DFT results

pyridine adsorbed on W(110), with half a layer of O in threefold hollows (2×1), coverage 0.88 per nm², intact by r2SCAN+rVV10 (remark: not checked against measurements) → adsorption energy (negative if bound) -1.29 eV
MeCHO adsorbed on amorphous Al2O3 with 7.2 OH per nm², coverage 0.90 per nm², intact by RPBE-D3//r2SCAN+rVV10 (remark: not checked against measurements; one small patch, and a learned potential made the glass; the surface is metastable, as it has a lower form; at best metastable, as a reacted form is lower in r2SCAN+rVV10) → adsorption energy (negative if bound) -0.86 eV
TiF4 adsorbed on the clean RuAl(110) surface, coverage 1.00 per nm², intact by r2SCAN+rVV10 (remark: this method missed its lab check) → adsorption energy (negative if bound) -1.65 eV
atomic F adsorbed on bare InP(110), coverage 0.68 per nm² by HSE06-D3//r2SCAN+rVV10 (remark: the same calculation in r2SCAN+rVV10 missed its lab check) → adsorption energy (negative if bound) -3.12 eV, adsorption energy (against half a free F2 molecule) -2.35 eV
Cl2 on the (0001) face of β-Si3N4 with surface densities of 6.0 nm⁻² F and 6.0 nm⁻² NH, coverage 0.67 per nm², intact by r2SCAN+rVV10 (remark: not checked against measurements) → adsorption energy (negative if bound) -0.34 eV
F2/α-quartz SiO2(0001), geminal silanol density 9.7 nm⁻², coverage 0.70 per nm², intact by HSE06-D3//r2SCAN+rVV10 (remark: the same calculation in r2SCAN+rVV10 missed its lab check; at best metastable, as a reacted form is lower in r2SCAN+rVV10) → adsorption energy (negative if bound) -0.03 eV
O2 adsorbed on diamond(100)-(2×1) with one H on each dimer atom, coverage 0.99 per nm², intact by RPBE-D3//r2SCAN+rVV10 (remark: not checked against measurements) → adsorption energy (negative if bound) -0.10 eV
HBr adsorbed on hydroxylated m-HfO2(001), 7.6 bridging OH nm⁻², coverage 0.95 per nm², intact by r2SCAN+rVV10 (remark: not checked against measurements; at best metastable, as a reacted form is lower in r2SCAN+rVV10) → adsorption energy (negative if bound) -0.40 eV
O3 adsorbed on Ru(0001) precovered with 1.9 acac per nm², 1.59 nm² cell, acac: acetylacetonate by r2SCAN+rVV10//rev-vdW-DF2 (remark: the same calculation in rev-vdW-DF2 missed its lab check on clean surfaces; includes a transfer of charge that depends on the cell, and is probably overstated; an adsorbed state may be short-lived; only a state on top of the layer, and a chemisorbed one may have been missed; it may split as it lands) → adsorption energy (negative if bound) -0.67 eV
AlH3 on Ir(111) by optB88-vdW//rev-vdW-DF2 (remark: the same calculation in rev-vdW-DF2 missed its lab check; a bond is so stretched that an adsorbate may be little more than its pieces) → adsorption energy (negative if bound) -4.09 eV, formation energy (against Al(s) and H2(g)) -2.88 eV
SiH2 adsorbed on bare CoSi2(111), ending in a Si-Co-Si trilayer, coverage 0.91 per nm², intact by rev-vdW-DF2 (remark: not checked against measurements) → adsorption energy (negative if bound) -3.48 eV
Mo(CO)6 adsorbed on Si(100)-(2×1), with one Cl on each dimer atom, coverage 0.85 per nm², intact by rev-vdW-DF2//r2SCAN+rVV10 (remark: not checked against measurements) → adsorption energy (negative if bound) -0.27 eV
Co(CO)3(NO) adsorbed on the clean NiAl(110) surface, coverage 1.08 per nm², intact by r2SCAN+rVV10 (remark: this method missed its lab check) → adsorption energy (negative if bound) -2.42 eV
HCOOH adsorbate on molybdenum (110) with ethylbenzene preadsorbed at an areal density of 1.7 nm⁻², 1.75 nm² cell, PhEt: ethylbenzene by optB88-vdW//rev-vdW-DF2 (remark: the same calculation in rev-vdW-DF2 missed its lab check on clean surfaces; the search may have missed a lower arrangement of the layer) → adsorption energy (negative if bound) -1.77 eV
HfCp(NMe2)3 adsorbed on TiN(111), with a full layer of O in the places of the next N, coverage 0.68 per nm², intact by vdW-DF2 (remark: not checked against measurements; an idealized termination; a bond of the surface opens) → adsorption energy (negative if bound) -2.23 eV
AlMeCl2 adsorbed on bare Cu(111), coverage 1.14 per nm², intact by vdW-DF2 (remark: the same calculation in r2SCAN+rVV10 missed its lab check; counts from the monomer, though the vapour can be largely dimers) → adsorption energy (negative if bound) -0.60 eV